Calculated properties

V_Si–H complex near the interface of Si4O5N2 on Si(001), located in Si, interface 1 at a distance of 3.4 Å / DFT-r2SCAN (remark: one site in one model; this method missed its lab check) / Si–H bond length in charge state 0 1.490 Å / ωe of the Si-H stretch, charge state 0 2135 cm-1 / anharmonic ν̃(Si–H) stretch, charge state 0 2037 cm-1 / harmonic Si-D stretching-mode wavenumber in the 0 charge state 1536 cm-1 / ν_anh(Si-D), charge 0 1486 cm-1